First-principles data

Calculations on heavily Be-doped 4H-SiC (P6_3mc) with 2.78% substitution on the C sublattice (1.3×10²¹ cm⁻³) (periodic array of neutral dopants, site beside 4 Si (quasi-cubic), at the undoped r2SCAN lattice, site symmetry 3m, no spin-orbit coupling) with TASK on r2SCAN geometries (remark: not checked against measurements; another form is close in energy, and other methods may prefer it; the valence band edge is ill-defined) yield a calculated mean energy of the majority-spin Be p level in the gap above the valence band edge of 0.52 eV, a calculated onset of the majority-spin Be p-derived gap state above the VBM of 0.14 eV, a calculated majority-spin Be p gap-level top, E − E_VBM of 0.69 eV, an electron occupancy of the spin-up (majority) Be p level in the gap of 100 % and a fraction of the majority-spin Be p in-gap state localized on Be of 27 %.